{"formula": "monoclinic Ti6C5N", "sg": "C2/m", "xc": "LDA", "lattice constant a [Å]": 5.201, "lattice constant b [Å]": 9.002, "lattice constant c [Å]": 5.203}
{"formula": "rhombohedral Cu3Ni2", "sg": "R-3m", "xc": "PBE", "density of states within about 0.2 eV of the Fermi level [states/eV per atom]": 0.666}
{"formula": "monoclinic Sb4S3Se3", "sg": "P2/m", "case": "2D form, layer count 3", "xc": "PET-MAD-S 1.6+D3(BJ) (machine-learned potential)", "cleavage energy [J/m2]": 0.33}
{"formula": "YAs", "case": "(001) film, about 12 Å thick, with Sc for the outermost Y", "xc": "PBEsol", "work function [eV]": 4.52}
{"formula": "monoclinic ZnMgO2", "sg": "C2", "case": "In(Zn) defect (site 3 of 3), 1 out of 9", "xc": "r²SCAN", "calculated widest gap near the Fermi level [eV]": 2.047, "calculated gap between filled and empty levels [eV]": 0.000, "experiment": "Mg0.5Zn0.5O (alloy): band gap 4.5 eV (film)"}
{"formula": "willemite-II Si3N4", "sg": "I-43d", "case": "O substituting for N, 6.25% O", "xc": "PBE", "calculated widest gap near the Fermi level [eV]": 3.701, "calculated gap between filled and empty levels [eV]": 0.000, "experiment": "undoped Si3N4 (amorphous): band gap 5.0 eV (298 K)"}
{"formula": "PtSTe", "sg": "P3m1", "case": "(11-20) surface, 5.8 Å film", "xc": "PBE", "surface energy [J/m2]": 0.70}
{"formula": "monoclinic Al2ScN3", "sg": "Cm", "xc": "PBE", "remark": "doubtful: it includes the strain energy of another functional's geometry", "formation energy [eV/atom]": -1.46}
{"formula": "rhombohedral ZnBe3STe3", "sg": "R3m", "xc": "PBE", "bulk modulus [GPa]": 59}
{"formula": "tetragonal CuZrSi2", "sg": "P4/nmm", "xc": "PBEsol", "density of states within about 0.2 eV of the Fermi level [states/eV per atom]": 0.407}
{"formula": "InScN2", "case": "(010) slab, ~8 Å slab cut parallel to the {110} planes of the cubic parent structure", "xc": "r²SCAN", "electron affinity [eV]": 4.13}
{"formula": "cubic CoSe2", "sg": "Pa-3", "case": "(001) surface, 8.8 Å film", "xc": "PBEsol", "remark": "doubtful: it includes the strain energy of another functional's geometry", "surface energy [J/m2]": 0.71}
{"formula": "trigonal Na3Cl2I", "sg": "P-3m1", "case": "Te(I) defect, 1 out of 4", "xc": "PBE+D3", "remark": "doubtful: the moment doesn't fit the electron count, so bands are partly filled on this k-mesh", "net spin moment of the cell [μB]": 0.778, "largest spin moment on one atom [μB]": 0.637}
{"formula": "CoCu", "sg": "P-6m2", "case": "(11-20) surface, 5.0 Å film", "xc": "PBE", "magnetic moment [μB/atom]": 0.88}
{"formula": "rhombohedral HgAc4LiGe2", "sg": "R-3m", "case": "Al(Hg) defect, 1 out of 4", "xc": "PBEsol", "substitution energy [eV]": 0.61}
{"formula": "orthorhombic AlGa2N3", "sg": "Imm2", "case": "V(N)^{0} defect (next to 2 Al and 2 Ga), periodic cell with 30 atoms", "xc": "optB86b-vdW", "remark": "doubtful", "net spin moment of the cell [μB]": 0.332, "largest spin moment on one atom [μB]": 0.048}
{"formula": "orthorhombic PtCoFe2", "sg": "Pmm2", "xc": "PBE", "lattice constant a [Å]": 2.792, "lattice constant b [Å]": 5.699, "lattice constant c [Å]": 9.614}
{"formula": "MgSnSSe", "sg": "R3m", "case": "(11-20) surface, 3.9 Å film", "xc": "PBE", "electron affinity [eV]": 2.86}
{"formula": "In4AlP3As2", "sg": "Cm", "case": "Se substituting for P (next to 4 In), 1 in 9", "xc": "r2SCAN+D4", "calculated widest gap near the Fermi level [eV]": 0.739, "calculated gap between filled and empty levels [eV]": 0.000}
{"formula": "tetragonal RuTiSr2O6", "sg": "P4/mmm", "case": "H(O) defect (next to 2 Ru), 1 out of 24", "xc": "r²SCAN", "remark": "doubtful: the average over energy may be far from the value at the Fermi level itself, and can even change the other way", "density of states within about 0.4 eV of the Fermi level [states/eV per atom]": 0.398}
{"formula": "monoclinic TiZr2HfO8", "sg": "Pm", "case": "V(O)^{0} defect (site 5 of 8), 24-atom supercell, referenced to the pure elements", "xc": "PBE", "formation energy [eV]": 4.45}
{"formula": "tetragonal HfO2 (hafnium oxide)", "sg": "P4_2/nmc", "case": "(101) facet, slab thickness = 8.8 Å", "xc": "PBE0@PBE", "calculated smallest direct gap [eV]": 7.040, "experiment": "bulk HfO2 (phase not stated): smallest direct gap 5.9 eV"}
{"formula": "hexagonal TiSSe", "sg": "P6_3mc", "xc": "PBE+D3(BJ)", "lattice constant a [Å]": 3.378, "lattice constant c [Å]": 11.99, "density [g/cm³]": 4.455, "mean distance to the nearest neighbour [Å]": 2.467, "mean spacing of the layers [Å]": 5.993}
{"formula": "cubic diamond (carbon)", "case": "(110) facet, 15.1 Å film with H-terminated surfaces", "xc": "PBEsol", "calculated band gap [eV]": 2.05, "experiment": "bulk C (diamond, Fd-3m): band gap 5.3 eV (300 K)"}